First-principles data

Calculations on a-Zn0.53Ga0.4In0.07Ox with r2SCAN+rVV10 (remark: a learned potential made the glass) yield a density of 5.453 g/cm³, a Young's modulus of 98.9 GPa, a mean coordination of the cations of 4.38, a mean bond length of 1.956 Å and a formation energy of -1.77 eV/atom. With r2SCAN+rVV10, we obtain for amorphous Zn46In26Zr15Ga13 oxide (remark: a learned potential made the glass) a density of 5.879 g/cm³, a Young's modulus of 106 GPa, a mean coordination of the cations of 4.96, a mean bond length of 2.053 Å and a formation energy of -2.07 eV/atom. With r2SCAN+rVV10, we obtain for amorphous Hf67Ti27Zn6 oxide (remark: a learned potential made the glass) a density of 7.807 g/cm³, a Young's modulus of 127 GPa, a mean coordination of the cations of 5.98, a mean bond length of 2.053 Å and a formation energy of -3.51 eV/atom. Calculations on a-Zr0.41Hf0.37Ge0.22O2 with r2SCAN+rVV10 (remark: a learned potential made the glass) yield a density of 6.681 g/cm³, a Young's modulus of 129 GPa, a mean coordination of the cations of 5.99, a mean bond length of 2.065 Å and a formation energy of -3.25 eV/atom. With r2SCAN+rVV10, we obtain for a-Ge0.07Te0.78S0.15 (remark: a learned potential made the glass) a density of 5.250 g/cm³, a Young's modulus of 18.4 GPa, a mean coordination of 2.34, a mean bond length of 2.693 Å and a formation energy of 0.0559 eV/atom. Calculations on a-Ta0.6Hf0.21Si0.19O2.3 with r2SCAN+rVV10 (remark: a learned potential made the glass) yield a density of 6.755 g/cm³, a Young's modulus of 87.1 GPa, a mean coordination of the cations of 5.36, a mean bond length of 1.932 Å and a formation energy of -3.12 eV/atom. With r2SCAN+rVV10, we obtain for a-Sb0.1Te0.36Se0.54 (remark: a learned potential made the glass) a density of 5.198 g/cm³, a Young's modulus of 18.1 GPa, a mean bond length of 2.628 Å and a formation energy of 0.0401 eV/atom. Calculations on a-Al0.61Ta0.2La0.19O1.7 with r2SCAN+rVV10 (remark: a learned potential made the glass) yield a density of 5.185 g/cm³, a Young's modulus of 113 GPa, a mean coordination of the cations of 5.24, a mean bond length of 2.023 Å and a formation energy of -3.30 eV/atom. With a learned potential, we obtain for amorphous Ge18Si9Te59.9Se13.1 a density of 4.835 g/cm³, a number density of 28.45 atoms/nm³ and a mean coordination of 2.609. With r²SCAN, we obtain for Zr0.56Pt0.34Ti0.1 metallic glass (remark: a learned potential made the glass) a density of 10.18 g/cm³, a mean coordination of 12.3, a mean bond length of 3.050 Å and a formation energy of -0.709 eV/atom. Calculations on a-Zn0.72In0.2Sn0.08Ox with r2SCAN+rVV10 (remark: a learned potential made the glass) yield a density of 6.042 g/cm³, a Young's modulus of 94.7 GPa, a mean coordination of the cations of 4.56, a mean bond length of 2.033 Å and a formation energy of -1.62 eV/atom. Calculations on a-Ge0.28Si0.23Se0.49 with r2SCAN+rVV10 (remark: a learned potential made the glass) yield a density of 3.961 g/cm³, a Young's modulus of 26.6 GPa, a mean coordination of 3.01, a mean bond length of 2.398 Å and a formation energy of -0.180 eV/atom. With r2SCAN+rVV10, we obtain for amorphous hafnium silicon aluminum oxynitride (Si/(Hf+Si+Al) = 0.34, Al/(Hf+Si+Al) = 0.11, N/(N+O) = 0.5) (remark: a learned potential made the glass) a density of 7.147 g/cm³, a Young's modulus of 166 GPa, a mean coordination of the cations of 5.14, a mean bond length of 2.001 Å and a formation energy of -2.39 eV/atom. With r²SCAN, we obtain for Fe0.64Hf0.09B0.27 metallic glass (remark: a learned potential made the glass) a density of 8.365 g/cm³, a mean coordination of 11.8, a mean bond length of 2.483 Å and a formation energy of -0.0570 eV/atom. With r2SCAN+rVV10, we obtain for amorphous boron silicon oxynitride (Si/(B+Si) = 0.33, N/(N+O) = 0.5) (remark: a learned potential made the glass) a density of 2.233 g/cm³, a Young's modulus of 94.3 GPa, a mean coordination of the cations of 3.29, a mean bond length of 1.530 Å and a formation energy of -1.74 eV/atom. With a learned potential, we obtain for a-Ga0.12Ge0.115As0.24Te0.299S0.226 a density of 4.563 g/cm³, a number density of 34.30 atoms/nm³ and a mean coordination of 2.84.